Calculated properties

According to r2SCAN+rVV10, AsGeInS (P3m1, no. 156) has a K_0 of 32 GPa.